First-principles data

At the r²SCAN+U level, CuNiF6 (R-3) shows an energy above hull of 21 meV/atom and a density of 4.37 g/cm³.
According to r²SCAN+rVV10 and r²SCAN, Bi$_3$InS$_6$ (R3m) (remark: signs depend on the cell's orientation) has a piezoelectric strain coefficient (d15) of -33.1 pC/N, a piezoelectric strain coefficient (d22) of 38.7 pC/N, a piezoelectric strain coefficient (d31) of -1.1 pC/N and a piezoelectric strain coefficient (d33) of -1.5 pC/N.
According to r2SCAN meta-GGA, Ba2Li2S5U (C2/m, no. 12) (at 300 K) has a frequency below which heat is carried (50%) of 41 cm-1 and a frequency below which heat is carried (90%) of 97 cm-1.
At the PBEsol with spin–orbit coupling level, LaRhSn (P$\bar{6}$2m) shows a highest phonon energy of 24 meV.
At the r2SCAN meta-GGA level, SrCu3O4 (Cmmm) (at 300 K) shows a lattice thermal conductivity within one 100 nm grain (a) of 6.8 W/(m K), a lattice thermal conductivity within one 100 nm grain (b) of 5.8 W/(m K) and a lattice thermal conductivity within one 100 nm grain (c) of 2.4 W/(m K).
According to r2SCAN meta-GGA, Ca$_3$Pd$_2$ (R$\bar{3}$) has a superconducting temperature at other mu star (0.10) of 0.00 K and a superconducting temperature at other mu star (0.16) of 0.00 K.
According to r2SCAN meta-GGA, Ta$_3$P$_6$TeO$_{24}$ (R3) (remark: without LO-TO splitting) has a top optical phonon of 1205 cm⁻¹.
At the r²SCAN+rVV10 level, LiUO$_2$(AsO$_4$)·4H$_2$O (P4/n) shows an energy of formation of -1.7 eV per atom.
At the r²SCAN+rVV10 level, Y$_4$SnTe$_4$ (C2/m) shows a rms displacement along one axis at 0 K (Y) of 0.041 Å, a rms displacement along one axis at 0 K (Sn) of 0.037 Å and a rms displacement along one axis at 0 K (Te) of 0.039 Å.
According to r2SCAN meta-GGA, bazirite (barium zirconium silicate) has an energy of formation of -3.3 eV per atom.
At the r2SCAN meta-GGA level, monoclinic Sr$_2$ScSbO$_6$ (T = 300 K) shows a frequency below which heat is carried in 100 nm grains (50%) of 86 cm-1 and a frequency below which heat is carried in 100 nm grains (90%) of 349 cm-1.
According to HSE06 with spin–orbit coupling, p-type transport in cubic perovskite silver niobate has a Seebeck coefficient at 600 K (doping 1e+18 per cm³) of 778 μV/K, a Seebeck coefficient at 600 K (doping 1e+19 per cm³) of 580 μV/K, a Seebeck coefficient at 600 K (doping 1e+20 per cm³) of 384 μV/K and a Seebeck coefficient at 600 K (doping 1e+21 per cm³) of 207 μV/K.
At the HSE06 with spin–orbit coupling level, Sn$_4$GeTe$_5$ (I4) shows a undoped carriers of each sign (300 K) of 7.4e+15 per cm³, a undoped carriers of each sign (600 K) of 8.1e+17 per cm³ and a undoped carriers of each sign (900 K) of 6.3e+18 per cm³.
At the r²SCAN+rVV10 and r²SCAN level, ZrGeTe$_3$Se (Cmc2$_1$) shows a largest shear thickness coupling k2 of 2.4 %, a largest clamped film e31f of 0.23 C/m² and a largest harvesting figure of 0.38 GPa.
At the r2SCAN meta-GGA level, ScZrAl$_4$ (F$\bar{4}$3m) shows a phonon energy below which half of the resistivity at 77 K lies of 21 meV.
According to r²SCAN+rVV10 and r²SCAN, Ba$_3$SeF$_3$ (R$\bar{3}$) has a strongest infrared line of 166 cm-1, a strongest infrared line's intensity of 856 km/mol, a total infrared intensity of 1963 km/mol and a highest polar longitudinal frequency of 300 cm-1.